Simulation summary

InAuNiSn (P3m1), +1.5% biaxial strain in the (11-20) plane by HSEsol+SOC → theoretical band gap 0.00 eV